DFT results

Task: estimate the HSE06@PBE result for α-quartz SiO2 (P3221).
Answer: calculated VBM–CBM gap 7.67 eV
Measurements on SiO2 (P3221) find a band gap of 9.0 eV (quartz, approximate).

Q: What does MACE-MPA-0 (machine-learned potential) give for InGaScAlO6 (No. 146) (uniaxial [0001] strain of +3%)?
A: The atomic volume is 11.1 A^3/atom.